Simulation summary

At the DFT-PBE level, Zn2GaAlIn2O8 (space group #160) (remark: doubtful: the cell and its end members may not have kept one structure) shows an InGaZnO4–InAlZnO4 mixing energy (R3m endmembers as reference) of 1.768 meV atom⁻¹.